Computed values

Within r2SCAN, the neutral Cu vacancy (next to 4 Cu and 8 Rh) in tetragonal Rh-Cu compound Rh4Cu5 [I4/mmm] (27-site supercell) is found to have a density of states within about 0.4 eV of the Fermi energy of 1.100 states/eV per atom.
orthorhombic Ba2HfOS3 [Immm] was studied in r2SCAN+D3(BJ), where its effective mass of electrons equals 0.59 m_0.
trigonal chromium indium chloride Cr2InCl6 (11-20) [P-31m] (t_film = 12.4 Å) was studied in r2SCAN, where its EA equals 5.6 eV.
monoclinic strontium vanadium oxide SrV2O6 (001) [C2/c] (t_film = 5.6 Å) was studied in r2SCAN, where its average nearest-neighbor distance equals 1.757 angstrom, its geometric slab thickness excluding atomic radii equals 7.359 angstrom and its minimum atomic pair distance r_min equals 1.596 angstrom.
Within r2SCAN, monoclinic La-Zn-Ga compound La2ZnGa2 [C2/m] is found to have a volume per atom of 25 Å³ per atom.
The neutral Zr vacancy (site 2 of 3) in monoclinic zirconium niobium nitride Zr3Nb4N7 [Cm] (pure-element reservoirs, 42-atom supercell) was studied in vdW-DF-cx (remark: doubtful: it includes the strain energy of another functional's geometry), where its energy of formation equals 3.2 eV.
Within HSE06, the neutral Ga vacancy (12-fold site) in tetragonal Sc-Zn-Ga compound ScZnGa5 [P4/mmm] (28-site supercell) is found to have a density of states within about 0.4 eV of the Fermi energy of 0.296 states/eV per atom.
Within r2SCAN+D3(BJ)-ATM, Zr substituting for vanadium in tetragonal Ti-V-Mo compound TiVMo6 [P4/mmm] (1-in-4 replacement) is found to have a density of states within about 0.4 eV of the Fermi energy of 0.657 states/eV per atom.
Within HSE06, triclinic Ga7P3As2Sb2 [P1] is found to have a calculated largest energy gap near the Fermi level of 1.296 eV and a calculated occupied-unoccupied gap of 1.296 eV.
Within HSE06, Ag substituting for Zn (next to 2 Ge and 1 Zn) in orthorhombic lanthanum zinc germanide La2Zn3Ge [Pmm2] (1-in-12 replacement) is found to have a substitution energy of 0.3 eV.
Si substituting for C (next to 3 Ta and 3 Zr) in monoclinic zirconium tantalum tungsten carbide Zr2Ta2WC5 [C2/m] (1-in-15 replacement) was studied in r2SCAN+D3(BJ), where its substitution energy equals 3.5 eV.
Within PET-OMat-S (machine-learned potential), Mn2SnF6 [P-31m] is found to have an incompressibility of 61 GPa.